Compound, Functional, Remark, Result
the gas-phase reaction SiF4(NH3) → SiF4 + NH3, r2SCAN-D4//PBE0-D3(BJ), not checked against measurements, BDE at 298 K 37.8 kJ mol⁻¹
CH3C(CH)O adsorbed on the Mo(321) surface, r2SCAN+rVV10//rev-vdW-DF2, the same calculation in rev-vdW-DF2 missed its lab check, "formation energy E_f with respect to gaseous CH4, H2O and H2 1.22 eV"